Calculated properties

NaLiOsCl6 (P-31c) by r²SCAN -> atomisation energy per atom including spin-orbit effects 3.28 eV per atom
hexagonal Ge2 In3 Pt1 Pu3 (P-62m) by r²SCAN -> average Bader volume of Pu 22.8 Å3, average Bader volume of Pt 25.1 Å3, average Bader volume of In 21.1 Å3, average Bader volume of Ge 25.1 Å3
trigonal Li1 O9 Os2 Sr3 (P-3m1) by r²SCAN -> E_form -2.21 eV per atom
monoclinic Ba2 Ca1 La1 Se4 (P2/m) by r2SCAN+rVV10 -> Ba-5d N(EF) per eV per Ba atom 0.46, Ca-3d N(EF) per eV per Ca atom 0.17, La-5d N(EF) per eV per La atom 0.73, La-4f N(EF) per eV per La atom 0.10, Se-4p N(EF) per eV per Se atom 0.031
monoclinic B4 Rh5 Ru1 (C2/m) by r²SCAN -> principal component of the electric field gradient at the ruthenium site -8.98 ×10²¹ V/m², η of the EFG at Ru 0.06, magnitude of the Ru quadrupole coupling constant 99.9 MHz, maximum ruthenium nuclear quadrupole resonance (NQR) frequency 30.0 MHz
Pd6GaAl5 (Immm) by r²SCAN -> ρλ product along the least favorable axis 9.35 ×10⁻¹⁶ Ω m²
rhombohedral Br1 H1 Hf1 S1 (R3m) by r2SCAN+rVV10 -> energy offset between the first and second valence bands 1.24 eV
CaIr2O6 (Pnma) by r²SCAN -> volume scaling exponent of the magnetic moment 1.08, incompressibility K 157 GPa
tetragonal Fe2 Ge1 Mn2 Si1 V2 (P-4m2) by r²SCAN -> ρλ product along the least favorable axis 182 ×10⁻¹⁶ Ω m²
tetragonal At1 H1 Ra1 (P4/nmm) by r2SCAN+rVV10 -> energy offset between the first and second valence bands 0.71 eV
tetragonal Co1 Pd2 Pt1 (P4/mmm) by r²SCAN -> density of states at the Fermi energy including spin-orbit interaction 0.96 per eV per atom
orthorhombic Ca7 Sr5 (Pmm2) by r²SCAN (remark: metallic, and in good metals electrons carry most of the heat) -> B/G 2.15, longitudinal wave speed cL 3.39 km/s, speed of sound (transverse waves) 1.82 km/s, Debye velocity 2.03 km/s, Debye temperature TD 166 K, κ_min 0.29 W/(m·K)
cubic In7 Y1 (Fm-3m) by r²SCAN -> bare Drude plasma energy 6.49 eV, lowest plasmon excitation energy 11.65 eV, LSPR quality factor −ε′/ε″ (λ = 633 nm) 1.5, solar absorptance at zero transmittance 17 %, visible light transmission (VLT) through a 10 nm film 17 %, average interband dielectric loss factor ε″ over the 800–2500 nm band 77
orthorhombic Ge3 La2 Mn1 (Pmm2) by r²SCAN (remark: metallic, and in good metals electrons carry most of the heat) -> B/G 1.65, longitudinal wave speed cL 4.47 km/s, speed of sound (transverse waves) 2.59 km/s, Debye velocity 2.87 km/s, Debye temperature TD 298 K, κ_min 0.65 W/(m·K)
monoclinic F3 H1 Tl1 (C2/c) by r²SCAN -> fluorine 2p occupation number per atom 5.6, barycentre of the filled part of the F 2p band referenced to the valence band edge Ev -3.26 eV
rhombohedral K3 Li1 S8 U3 (R-3m) by r2SCAN+rVV10 shifted to the HSE06 gap -> ordinary-ray index of refraction at a wavelength of 589 nm 2.95, index of refraction along c at a wavelength of 589 nm 2.06